Calculated properties

As2Te2S in P-1; HSE06+SOC; 600 K conductivity-to-relaxation-time ratio (undoped) 0.0069 ×10¹⁸ per Ω m s; 900 K conductivity-to-relaxation-time ratio (undoped) 0.14 ×10¹⁸ per Ω m s